1. *C2H4 → *CH2CH + *H over Co(0001): rev-vdW-DF2 (remark: not checked against measurements) reaction energy for separately adsorbed reactants and products 0.03 eV
2. NbNiAs2 (space group Pnma), r2SCAN structure, axes b < a < c: HSE06 resistivity–mean free path product for transport along a, constant-λ approximation 23.5 ×10⁻¹⁶ Ω m², product of bulk resistivity and electron mean free path for current along b, with constant mean free path 23.8 ×10⁻¹⁶ Ω m², product of bulk resistivity and electron mean free path for current along c, with constant mean free path 30.6 ×10⁻¹⁶ Ω m², ρλ product (constant mean free path, from the direction-averaged conductivity) 25.6 ×10⁻¹⁶ Ω m²
3. Fd-3m Si with [Bi_Si] = 1.5×10²¹ cm⁻³ (3.12% of lattice sites), periodic array of neutral dopants, at the undoped r2SCAN lattice, no spin-orbit coupling: r²SCAN (remark: the same calculation in HSE06 missed its lab check) Fermi energy referenced to the VBM 1.051 eV, optical (conductivity) effective mass of electrons 0.364 mₑ, unscreened plasma energy ħω_p 2.42 eV
4. Re single atom on pristine 1H-phase MoTe2 monolayer, free-standing: HSE06+rVV10 on r²SCAN+rVV10 geometries (remark: not checked against measurements; a trap on the path costs more to leave) out-of-plane migration barrier through the layer from the landing site 0.04 eV
5. Zr5Ge3 (space group P63/mcm), r2SCAN structure: HSE06 average Fermi velocity 4.71 ×10⁵ m/s
6. 4H-SiC(0001) that is otherwise covered with H, reaction H2(g) + Cl* → H* + HCl(g) (exchange with a surface group; the two bonds swap partners) at a surface Si atom, a neighbouring Si bears H, 0.98 nm² cell: transition-state theory on HSE06-D3(BJ)//r²SCAN+rVV10 (remark: not checked against measurements) log10 of the rate in s⁻¹ per unoccupied site for gas-phase reactant at 1 Torr crossing the barrier at 1100 °C -5.2, log10 of the rate in s⁻¹ per unoccupied site for gas-phase reactant at 1 Torr crossing the barrier at 1350 °C -3.7, log10 of the rate in s⁻¹ per unoccupied site for gas-phase reactant at 1 Torr crossing the barrier at 1600 °C -2.6
7. GaSb (space group F-43m), (110) antiphase boundary, under 2% tensile biaxial strain in the plane: HSE06 on r²SCAN geometries (remark: not checked against measurements; the cell has little or no gap) fault energy per unit area 197 mJ/m²
8. O-precovered Ru(0001) (0.25 ML, hcp sites, 2×2), S atom (bonded to 3 O and C) of intact adsorbed MeSO3H, coverage 0.99 per nm²: r²SCAN ΔSCF on r²SCAN+rVV10 geometries (remark: not checked against measurements; at best metastable, as a reacted form is lower) core-level S 2p3/2 binding-energy shift (relative to S bonded to 3 O and C in gaseous MeSO3H, after adding the adsorbate-free surface's work function) -1.25 eV, initial-state part of the S 2p3/2 shift (relative to S bonded to 3 O and C in gaseous MeSO3H, after adding the adsorbate-free surface's work function) 0.82 eV, final-state (screening) part of the S 2p3/2 shift (relative to S bonded to 3 O and C in gaseous MeSO3H, after adding the adsorbate-free surface's work function) -2.07 eV
9. sinoite (Si2N2O), P-for-Si substitution, charge -1, atom: O with 1 P at 1.61 Å and 1 Si at 1.65 Å, 1.6 Å from the defect: r²SCAN QTAIM atomic charge of O in the ground state -1.59 e, change in O Bader charge relative to the perfect crystal 0.05 e
10. c-Si, substitutional Pt: r²SCAN (remark: the spin is unsure) no. of unpaired electrons for defect charge +2 0.0, no. of unpaired electrons for defect charge +1 1, no. of unpaired electrons for defect charge 0 0.0, no. of unpaired electrons for defect charge -1 1, local magnetic moment on the Pt atom in charge state +1, within its PAW sphere 0.18 μ_B, local magnetic moment on the Pt atom in charge state -1, within its PAW sphere 0.20 μ_B
11. rutile GeO2 (space group P42/mnm), N on O's site next to a vacancy of O, in its lowest form at each charge: HSE06 (remark: the supercell may bias an open shell's anisotropy; not checked against measurements) thermodynamic transition level ε(+2/+1) relative to the valence band maximum at a hydrostatic volumetric strain of -1.5% 1.241 eV, thermodynamic transition level ε(+2/+1) relative to the valence band maximum at a hydrostatic volumetric strain of +1.5% 1.290 eV, defect level E(+2/+1) − E_v, (001) biaxial strain of -2% 1.280 eV, defect level E(+2/+1) − E_v, (001) biaxial strain of +2% 1.265 eV, ε(+2/+1) − E_VBM for the lowest-energy orientation under [100] uniaxial stress at -1% strain 1.273 eV, ε(+2/+1) − E_VBM for the lowest-energy orientation under [100] uniaxial stress at +1% strain 1.270 eV
12. gas-phase reaction MoOCl4 + Si(OH)2(OSiH3)2 → MoO(OSi(OH)(OSiH3)2)Cl3 + HCl, second reactant: a molecular model of a geminal silanol; surface modeled: silica: transition-state theory with Eckart tunneling on ωB97M-V//ωB97X-D3(BJ) (remark: not checked against measurements) log10 of the reaction efficiency k/k_coll at 100 °C in the high-pressure limit -8.0, log10 of the reaction efficiency k/k_coll at 200 °C in the high-pressure limit -7.8, log10 of the reaction efficiency k/k_coll at 300 °C in the high-pressure limit -7.7, log10 of the reaction efficiency k/k_coll at 400 °C in the high-pressure limit -7.6
13. bare Cu(111), etch step CCl4(g) → CCl3 (on 3 Cu) + Cl (on 3 Cu), where the CCl3 is held only through its Cl, with no bond from its C to the surface (CCl4 breaking its C-Cl bond), 0.88 nm² cell: r²SCAN+rVV10 (remark: not checked against measurements; a far lower form of the product probably exists) energy barrier for the back reaction 1.38 eV
14. XeF2 adsorbed on hydroxylated monoclinic ZrO2(-111), with 4.5 bridging OH per nm², coverage 0.75 per nm², reacted: split into Xe (unbound) and 2 × F (on Zr), 2 Xe-F bonds opened: rev-vdW-DF2//r²SCAN+rVV10 (remark: not checked against measurements; other products may be lower) adsorption energy of the reacted state relative to the gas-phase molecule (negative if exothermic) -2.83 eV
15. gaseous pentaethoxoniobium (Nb(OEt)5), O atom (bonded to C and Nb; one of 5 alike), isolated molecule: r²SCAN ΔSCF on r²SCAN+rVV10 geometries (remark: its lab check passed, but lacked some of these elements) vacuum-referenced O 1s core-level binding energy calibrated against one experimental peak 536.47 eV, O 1s core-level shift with respect to O bound to 2 H atoms in gaseous H2O -3.43 eV, initial-state part of BE(O 1s) − BE(1s of O bonded to 2 H in H2O gas) -0.51 eV, final-state effect on the O 1s core-electron binding energy shift from O bonded to 2 H in gaseous H2O -2.92 eV
16. (2×2)-O_fcc/Ir(111) at θ_O = 0.25, C atom (in C9H15Pt; bonded to 3 H and Pt; 5.4 Å above the adsorbate-free surface's top heavy atom) of the adsorbed product of the step Pt(MeCp)Me3 → C9H15Pt* + H* (Pt(MeCp)Me3 dissociates at a C-H bond of the ring's methyl), coverage 0.98 per nm²: r²SCAN on r²SCAN+rVV10 geometries (remark: the product may have lower forms; a charge-transfer final state, so the main line may lie higher) Bader charge of C with the core hole (hole charge included) -1.04 e, screening electrons gained by the adsorbate with the core hole (Bader count, which overstates charge transfer) 0.82